r2SCAN+rVV10 gives orthorhombic phosphorus in Cmce, No. 64 (A17 structure with a shortest and b longest, pulled along [010], remaining stresses zero) a minimum acoustic wave modulus ρv_min² (5% strain in tension) of 0.2 GPa.
DFT (PBEsol) gives hexagonal cobalt in P63/mmc, No. 194 (uniaxial strain ⊥ (0001), zero transverse strain) (remark: past the first instability in PBEsol) a minimum acoustic wave modulus ρv_min² (12% strain in tension) of 39.5 GPa and a minimum acoustic wave modulus ρv_min² (18% strain in tension) of 17.3 GPa.
r2SCAN meta-GGA gives cubic cobalt disilicide in Fm-3m, No. 225 (fluorite structure, uniaxial tension along [211], all other stress components relaxed) a minimum acoustic wave modulus ρv_min² (7.5% strain in tension) of 28.0 GPa.
r2SCAN meta-GGA predicts that cubic boron arsenide in F-43m, No. 216 ([100] compression with full transverse and shear relaxation) has an effective elastic modulus of the slowest sound wave at a compressive strain of 20% of 25.8 GPa.
r2SCAN meta-GGA gives orthorhombic zirconium disilicide in Cmcm, No. 63 (C49, cell axes c < a < b, [001] tensile loading with transverse stresses relaxed to zero) a minimum acoustic wave modulus ρv_min² (5% strain in tension) of 68.0 GPa and a minimum acoustic wave modulus ρv_min² (7.5% strain in tension) of 48.9 GPa.
r2SCAN meta-GGA gives cubic ruthenium monosilicide in Pm-3m, No. 221 (stretched along [111] with all other stress components relaxed to a constant 4 GPa hydrostatic pressure, stress and strain in excess of their hydrostatic values) a minimum acoustic wave modulus ρv_min² (5% strain in tension) of 85.8 GPa and a minimum acoustic wave modulus ρv_min² (7.5% strain in tension) of 77.7 GPa.
r2SCAN meta-GGA gives tetragonal titanium aluminide in P4/mmm, No. 123 (L1_0 phase under (110) equibiaxial tension with the out-of-plane stress relaxed) (remark: past the first instability in r2SCAN) a smallest elastic wave modulus when biaxially strained by 6% of 20.5 GPa, a smallest elastic wave modulus when biaxially strained by 8% of 12.6 GPa, a smallest elastic wave modulus when biaxially strained by 12% of 3.5 GPa and a smallest elastic wave modulus when biaxially strained by 18% of 1.2 GPa.